Q: What does r²SCAN give for CsZrBS4 [P2_1/m, No. 11]?
A: The mean atomic volume is 23 Å³/atom.

Q: What does r²SCAN give for Pd5Cu4Ag intermetallic [P4/mmm, No. 123]?
A: The mean Pd Bader volume is 15.8 Å^3, the mean Cu Bader volume is 10.9 Å^3 and the mean Ag Bader volume is 15.8 Å^3.

Q: What does r²SCAN give for LiSr3RuO6 (lithium strontium ruthenium oxide) [R-3c, No. 167]?
A: The basal-plane hole effective mass is 8.3 mₑ and the mh* along c is 11 mₑ.

Q: What does r²SCAN give for MgGaAl2 intermetallic [P4/mmm, No. 123]?
A: The mean atomic volume is 17 Å³/atom.

Task: estimate the r²SCAN result for SrAg3Ti4O12 [Im-3].
Answer: mean Ag Bader volume 14.2 Å^3, mean Sr Bader volume 14.1 Å^3, mean Ti Bader volume 6.9 Å^3 and mean O Bader volume 11.4 Å^3

Task: estimate the r²SCAN result for FrPbSn [P4/nmm].
Answer: interband imaginary permittivity ε″ at 0.5 eV 22, interband imaginary permittivity ε″ at 0.75 eV 15, interband imaginary permittivity ε″ at 1 eV 8.1, interband imaginary permittivity ε″ at 1.25 eV 7.9, interband imaginary permittivity ε″ at 1.5 eV 8.1 and interband imaginary permittivity ε″ at 2 eV 6.5

Q: What does r²SCAN give for Zn5In intermetallic [P4/mmm, No. 123]?
A: The orbital-resolved DOS at EF for Zn 3d (eV⁻¹ per Zn atom) is 0.007, the orbital-resolved DOS at EF for In 5s (eV⁻¹ per In atom) is 0.089 and the orbital-resolved DOS at EF for In 5p (eV⁻¹ per In atom) is 0.27.

Q: What does HSE06 give for BeSO4·4H2O [I-4c2, No. 120]?
A: The calculated energy band gap is 7.4 eV.